Simulation summary

When Ir incorporated on the Zr sublattice in monoclinic zirconia (charge -2, spin 1/2, about C1 symmetry, nucleus: Zr with 7 O at 2.03 to 2.29 Å, 3.81 Å from the atom with the most spin) is calculated with r²SCAN on HSE06 geometries (remark: hardly checked against measurements for such a metal; this charge is never the stable one; the isotropic part is numerically unsure by about 3 MHz; the isotropic part lacks core polarization; in a test radical the isotropic part was over 25% off the all-electron value), the a_iso(⁹¹Zr) is 4.24 MHz.